Computed values

MoOCl* → MoCl* + O* on Mo(321)
functional: harmonic transition-state theory on optB88-vdW//rev-vdW-DF2
remark: the same calculation in rev-vdW-DF2 missed its lab check on barriers
log10 of the forward rate constant in s⁻¹ at 200 °C: 6.3
log10 of the forward rate constant in s⁻¹ at 300 °C: 7.5
log10 of the forward rate constant in s⁻¹ at 400 °C: 8.3
log10 of the site-normalized backward rate constant in s⁻¹ at unit coverages, 300 °C: 6.4

c-[CCCH2CH2CH(O)CH]* → CCH2CH2CH(O)CHC* on Ru(0001)
functional: harmonic transition-state theory on r2SCAN+rVV10//rev-vdW-DF2
remark: the same calculation in rev-vdW-DF2 missed its lab check on barriers
log10 of the forward rate constant in s⁻¹ at 200 °C: 9.3
log10 of the forward rate constant in s⁻¹ at 300 °C: 9.9
log10 of the forward rate constant in s⁻¹ at 400 °C: 10.4
log10 kr (s⁻¹) for the reverse reaction at 300 °C: 1.1